First-principles data

Within band alignment (HSE06, as a correction to r2SCAN+U), the (102) CaLaNiTaO6 surface (P2_1) (against: GaAs) (remark: about 1.3 eV more on a face of like energy) is found to have a HSE06 hole injection barrier from GaAs of 0.60 eV and a HSE06 limiting barrier height from GaAs at the most stable surface of 0.60 eV.